Computed values

formula & symmetry & system & method & result \\
\hline
AlScYZn & F$\bar{4}$3m & - & SevenNet-0 (machine-learned potential) & volume 21.3 Å3/atom \\
Sc3C2 & P-3m1 & - & TM & formation energy per atom -0.50 eV/atom \\
AlHf$_4$TiC$_2$ & P$\bar{6}$m2 & - & HSE06 & N(E) within ~0.2 eV of E$_F$ 0.240 states/eV per atom; Hill shear modulus 111.4 GPa; VRH-averaged elastic modulus E 265.8 GPa; elastic modulus C$_{11}$ 307.2 GPa; elastic modulus C$_{12}$ 79.99 GPa; elastic modulus C$_{13}$ 60.23 GPa \\
W$_3$Si$_4$ & I4/mmm & sheared by +3.38% between the [110] and [001] axes & MS0 & N(E) within ~0.2 eV of E$_F$ 0.156 states/eV per atom; strain energy 10.96 meV atom⁻¹; shearing stress 7.595 GPa \\